Calculated properties

- PbHg2S2Se (P3m1): PBEsol (remark: doubtful: the gap is so narrow that the bands may be inverted) electron effective mass 0.08 electron masses
- BiAlO3 (R3m): rSCAN electron effective mass 1.21 electron masses
- YIn2N3 (C2/c), -1.5% biaxial strain in the (001) plane: PBEsol electron effective mass 0.15 electron masses
- KLaSn2O6 (P4/mmm): PBEsol electron effective mass 0.21 electron masses
- RbMgBi (P4/nmm), on the lattice of KMgBi: r2SCAN electron effective mass 0.11 electron masses
- HAlO2 (Pa-3), +1.6% uniaxial strain along [001]: LDA electron effective mass 0.38 electron masses
- Ba3MgNb2O9 (P-3m1), at 7.5 GPa: WC electron effective mass 0.68 electron masses
- Al5PAs4 (R3m), on the lattice of Ga5PAs4: r2SCAN electron effective mass 0.32 electron masses
- InGaS2 (P63mc): LDA electron effective mass 0.14 electron masses
- Hg6Si2O7 (C2/m), +1.6% uniaxial strain along [100]: PBE+D3(BJ) electron effective mass 0.65 electron masses
- spinel CdY2Se4 (Fd-3m): r2SCAN electron effective mass 0.20 electron masses
- LuYAl2O6 (P4/mmm): PBE electron effective mass 0.47 electron masses
- TiGeO4 (P-42_1m), on the lattice of HfGeO4: PBEsol electron effective mass 1.54 electron masses
- Si2GeN4 (P2_1/m), +1.2% shear strain between [100] and [010]: GFN1-xTB (tight binding) electron effective mass 0.96 electron masses
- SnSi3O8 (Fmm2): PBE electron effective mass 0.81 electron masses
- LaScS3 (P3m1): PBEsol (remark: doubtful) electron effective mass 1.50 electron masses